1. SiI2OH on the Si-terminated (110) surface of Mo5Si3: rev-vdW-DF2 (remark: some starts fell apart, so it may be short-lived) smallest bond length between O of the adsorbate and Mo of the surface 2.27 Å, smallest bond length between Si of the adsorbate and Mo of the surface 2.47 Å, internal O-H bond length of the adsorbate 0.98 Å, internal O-Si bond length of the adsorbate 1.72 Å, internal Si-I bond length of the adsorbate 2.52 Å
2. CH3CH(CH3)OH adsorbed on Mo(110) precovered with 1.7 C6H6 per nm², 1.75 nm² cell: rev-vdW-DF2 smallest bond length between O of the adsorbate and Mo of the surface 2.37 Å, adsorbate C–C bond length 1.51 Å, internal C-O bond length of the adsorbate 1.49 Å